{"formula": "RhRu₂Ni₄", "sg": "#139", "xc": "r2SCAN", "remark": "the magnetic order is undecided", "net moment [μB per atom]": 0.15}
{"formula": "Rb3CuO2F2", "sg": "Immm", "xc": "r2SCAN+rVV10", "volume [Å³ per atom]": 19.5}
{"formula": "Rh₂ZnSe₄", "sg": "#227", "xc": "r2SCAN", "volume [Å³ per atom]": 20.4}
{"formula": "Bi₄Ba₃O₁₂", "sg": "#25", "xc": "r2SCAN", "net moment [μB per atom]": 0.00}
{"formula": "GeO", "sg": "#19", "xc": "r2SCAN", "shear modulus [GPa]": 19, "Young's modulus [GPa]": 47}
{"formula": "W₅TeO₁₈", "sg": "#147", "xc": "r2SCAN+U", "density [g/cm³]": 7.27, "energy above competing phases [meV/atom]": 27}
{"formula": "Mo₈Cr₃N₁₂", "sg": "#162", "xc": "r2SCAN", "volume [Å³ per atom]": 9.7}
{"formula": "SnCs₅P₃", "sg": "#14", "case": "temperature: 300", "xc": "r2SCAN+rVV10", "lattice thermal conductivity in its best direction at 300 K by the Boltzmann equation in r2SCAN [W/(m K)]": 0.27, "mean lattice thermal conductivity with one isotope of each element at 300 K by the Boltzmann equation in r2SCAN [W/(m K)]": 0.26, "share of the heat-carrying phonons' scattering that is by four-phonon collisions at 300 K by the Boltzmann equation in r2SCAN [%]": 18.4, "free path beyond which half of the heat is carried at 300 K by the Boltzmann equation in r2SCAN [nm]": 3.2, "lattice thermal conductivity along a at 300 K by the Boltzmann equation in r2SCAN [W/(m K)]": 0.24, "lattice thermal conductivity along b at 300 K by the Boltzmann equation in r2SCAN [W/(m K)]": 0.27}
{"formula": "AgZn₂O₄B", "sg": "#61", "xc": "HSE06", "calculated least direct gap [eV]": 2.67, "density [g/cm³]": 4.81, "energy above competing phases [meV/atom]": 72}
{"formula": "CaZrB₂O₆", "sg": "#148", "xc": "r2SCAN", "bulk modulus [GPa]": 122}
{"formula": "Sn₂Bi₂Se₅", "sg": "#164", "xc": "r2SCAN", "energy of formation [eV per atom]": -0.42}
{"formula": "GaIrSe3", "sg": "Pnma", "xc": "TASK", "calculated excess of the least direct gap over the band gap in TASK [eV]": 0.02}
{"formula": "Y₅LaCa₂Te₈", "sg": "#12", "xc": "r2SCAN+rVV10", "net moment [μB per atom]": 0.00}
{"formula": "Al₃CuPd", "sg": "#63", "xc": "r2SCAN", "energy of formation [eV per atom]": -0.52}
{"formula": "MgLiAs", "sg": "#119", "xc": "r2SCAN", "density [g/cm³]": 3.02, "cohesive energy [eV/atom]": 2.92}
{"formula": "Ho5Si3C", "sg": "P63/mcm", "xc": "r2SCAN", "density [g/cm³]": 7.88, "energy above competing phases [meV/atom]": 33, "states at Fermi level [per eV per atom]": 0.71}